Computed values

Compound; Symmetry; System; Method; Result
rhombohedral PZT 50/50; R3m; -; DFT-PBEsol; calculated band gap 2.54 eV
tetragonal Fe4Ni intermetallic; I4/m; (110) face, t_film = 4.4 Å; DFT-PBEsol; surface energy 3.01 J m-2
hexagonal ZrSiC2 (10-10) surface; P6_3mc; t_film = 5.9 Å; MACE-MPA-0 (machine-learned potential); surface energy 1.14 J m-2
monoclinic Ga2Al3As3Sb2; Cm; -; PBE+D3(BJ); calculated HOMO-LUMO gap 0.000 eV
rhombohedral GeCrTe3; R-3; 2D form, 2 monolayers; DFT (LDA); maximum atom-resolved spin moment 3.265 μB
tetragonal IrCuAl2 intermetallic; P4/mmm; (110) face, t_film = 8.4 Å; DFT-PBEsol; calculated band gap 0.00 eV
HfSSe; -; 2D form; DFT-PBE; IP 5.63 eV
orthorhombic Ta2NbN3 (tantalum niobium nitride); Amm2; O substituting for N (next to 4 Nb and 2 Ta), substitution level 1/15; DFT-PBEsol; "length of lattice vector a 2.871 Å; b 2.929 Å; lattice constant c 15.21 Å; ⟨d⟩ from the doped site to its 6 NNs 2.236 Å; relative variation of the volume per atom 0.083 %"